neodymium boride (NdB6) (space group Pm-3m, no. 221) (temperature: 1600) was studied in PET-OMat corrected by r2SCAN, by classical dynamics, where its mean linear thermal expansion from 300 K to 1600 K in dynamics under a potential corrected by DFT equals 9.8 10⁻⁶/K.
Within PET-MAD corrected by r2SCAN, by classical dynamics, ruthenium osmium silicide (RuOsSi2) (space group Fm-3m, no. 225) (temperature: 1600) is found to have a mean linear thermal expansion from 300 K to 1600 K in dynamics under a potential corrected by DFT of 10.2 10⁻⁶/K.